{"compound": "SiO2(101) (α-cristobalite, 4.9 single silanols/nm²)", "system": "band of the skeletal bend at N bonded to two C, Hf and Si (one mode per cell) at the reacting site after the step Hf-O-H* + SiH(NMe2)3 → Hf-O-SiH(NMe2)2* + HNMe2 (earlier: HfCl4 binds at O-H and loses Cl as HCl, then H2O replaces the grafted group's Cl with OH, releasing HCl (three times)), 1.6 nm² cell", "method": "r²SCAN+rVV10", "remark": "such values missed their lab check in r2SCAN+rVV10; the product may have lower forms", "harmonic frequency [1/cm]": 424, "harmonic frequency ω of the deuterated analog (D for H) [1/cm]": 371}
{"compound": "pristine Al(111) slab", "system": "band of the rock of CH3 bonded to N (the 2nd highest in wavenumber of 3 such; one mode per cell) at the reacting site after the step SiMe3* → SiMe2* + Me* (earlier: SiMe3(NMe2) dissociates at its bond to NMe2), 1.1 nm² cell", "method": "PBEsol", "remark": "such values missed their lab check in r2SCAN+rVV10; the product may have lower forms", "harmonic frequency [1/cm]": 1113}
{"compound": "hydroxylated (001)-oriented monoclinic HfO2 surface with 7.6 × 10¹⁴ bridging OH/cm²", "system": "band of the Mo-O stretch of O bonded to Hf and Mo (one mode per cell) at the reacting site after the step O-H* + MoO2Cl2 → O-MoO2Cl* + HCl, 1.1 nm² cell", "method": "rev-vdW-DF2", "remark": "such values missed their lab check in r2SCAN+rVV10; the product may have lower forms", "harmonic frequency [1/cm]": 847}
{"compound": "GaAs(110) with OH and H coadsorbed one per site on all first-layer Ga and As atoms respectively", "system": "band of the umbrella of CH3 bonded to Si (3 modes per cell) at the reacting site after the step O-H* + SiMe3(NMe2) → O-SiMe3* + HNMe2, 1.4 nm² cell", "method": "rev-vdW-DF2", "remark": "the product may have lower forms", "harmonic vibrational frequency (intensity-weighted average) [1/cm]": 1225}
{"compound": "theta-alumina", "system": "Ga incorporated on the Al sublattice next to a H interstitial defect (Ga_Al–H_i), charge +1, C1 symmetry, local vibrational mode: the 2nd highest of 3, a bend or wag of H across its bonds to O and O", "method": "PBEsol at r²SCAN's lattice", "ω_harm (100-site cell, 1 k-point) [1/cm]": 1426}
{"compound": "zinc-blende InP", "space_group": "F-43m", "system": "interstitial P, charge +1, Cs symmetry, local vibrational mode: the 4th highest of 7 found about its light atoms, mostly of atoms other than the defect's P, in a phonon gap", "method": "r2SCAN", "remark": "its lab check passed, but had no case like this", "harmonic vibrational frequency [1/cm]": 286}
{"compound": "4H-silicon carbide", "system": "B incorporated on the Si sublattice next to Sc incorporated on the Si sublattice (B_Si–Sc_Si), 4H polytype, charge 0, C1 symmetry, local vibrational mode: the 3rd highest of 3, mostly of atoms other than the defect's B, in a phonon gap", "method": "PBEsol at r²SCAN's lattice", "remark": "its lab check passed, but had no case like this", "harmonic vibrational frequency [1/cm]": 665}
{"compound": "zircon-type hafnium silicate", "system": "B incorporated on the Si sublattice next to P incorporated on the Si sublattice (B_Si–P_Si), charge 0, Cs symmetry, local vibrational mode: the 3rd highest of 6, in a phonon gap", "method": "RPBE at r²SCAN's lattice", "remark": "its lab check passed, but had no case like this", "harmonic vibrational frequency [1/cm]": 829}
{"compound": "amorphous InGaZnO4 with 6.9 OH per nm²", "system": "band of the Si-O stretch of OH bonded to Si (mixed with the bend of OH bonded to two Zn; one mode per cell) at the reacting site after the step O-SiH2(NEt2)* + H2O → O-SiH2(OH)* + HNEt2 (earlier: SiH2(NEt2)2 binds at O-H and loses NEt2 as HNEt2), 1.2 nm² cell", "method": "r²SCAN+rVV10", "remark": "such values missed their lab check in r2SCAN+rVV10; one small patch, and a learned potential made the glass; the product may have lower forms", "harmonic frequency [1/cm]": 906}
{"compound": "wurtzite zinc oxide", "system": "Li incorporated on the Zn sublattice next to Si incorporated on the Zn sublattice (Li_Zn–Si_Zn), charge +1, Cs symmetry, local vibrational mode: the 2nd highest of 8 found about its light atoms, mainly a stretch of O-Si", "method": "RPBE at r²SCAN's lattice", "remark": "its lab check passed, but had no case like this; further local modes may be missing", "harmonic vibrational frequency [1/cm]": 818}
{"compound": "pristine Ir(111) slab", "system": "band of the Ir-C stretch of CH3 bonded to Al and Ir (one mode per cell) at the reacting site before the step Cl* + AlMe2* → AlMe2Cl (earlier: AlMe2Cl monomer dissociates at its bond to Cl), 1.0 nm² cell", "method": "rev-vdW-DF2", "remark": "such values missed their lab check in r2SCAN+rVV10", "harmonic frequency [1/cm]": 438}
{"compound": "otherwise H-terminated Si(001)-2×1", "system": "band of the Ge-Si stretch of SiH3 bonded to Ge (one mode per cell) at the reacting site after the step Si2H6(g) → SiH3* + SiH3* (at neighbouring atoms of two dimers in one row (bare Si and bare Ge)), 2.4 nm² cell", "method": "r²SCAN+rVV10", "remark": "the product may have lower forms; less sure, as it couples to atoms that were held", "harmonic frequency [1/cm]": 349, "harmonic frequency ω of the deuterated analog (D for H) [1/cm]": 337}
{"compound": "pristine Mo(110) slab", "system": "band of the wag of NH2 bonded to two Mo (mixed with the twist of NH2 bonded to two Mo; the lower in wavenumber of 2 such; one mode per cell) at the reacting site after the step N2H4 → NH2* + NH2* (N2H4 dissociates at its N-N bond), 1.1 nm² cell", "method": "PBEsol", "remark": "such values missed their lab check in r2SCAN+rVV10; the product may have lower forms", "harmonic frequency [1/cm]": 665}
{"compound": "clean Si0.75Ge0.25(001)-2×1", "system": "band of the bend of SiH bonded to three Si (2 modes per cell) at the reacting site after the step PH3(g) → PH2* + H* (at the two atoms of one dimer (bare Si and bare Si)), 2.4 nm² cell", "method": "r²SCAN+rVV10", "remark": "the product may have lower forms", "harmonic vibrational frequency (intensity-weighted average) [1/cm]": 624, "harmonic frequency ω of the deuterated analog (D for H) [1/cm]": 462}
{"compound": "AlN(10-10), with one OH on each top Al and one H on each top N", "system": "band of the O-H stretch of weakly hydrogen-bonded OH bonded to Al (3 modes per cell) at the reacting site before the step O-H* + SiMe3(NMe2) → O-SiMe3* + HNMe2, 0.9 nm² cell", "method": "rev-vdW-DF2", "harmonic vibrational frequency (intensity-weighted average) [1/cm]": 3617}
{"compound": "pristine Ru(0001) slab", "system": "band of the in-plane vibration of H bonded to three Ru (the higher in wavenumber of 2 such; one mode per cell) at the reacting site after the step SiHMe3 → SiMe3* + H*, 1.0 nm² cell", "method": "rev-vdW-DF2", "remark": "such values missed their lab check in r2SCAN+rVV10; the product may have lower forms", "harmonic frequency [1/cm]": 823}